CoNi2 [C2/m] / r2SCAN / second-order elastic constant C46: -42.0 GPa
BaS2F10 [#15] / r²SCAN+rVV10 / second-order elastic constant C11: 25.7 GPa / second-order elastic constant C12: 13.0 GPa / second-order elastic constant C13: 8.9 GPa / second-order elastic constant C22: 62.9 GPa / second-order elastic constant C23: 21.2 GPa / second-order elastic constant C33: 22.4 GPa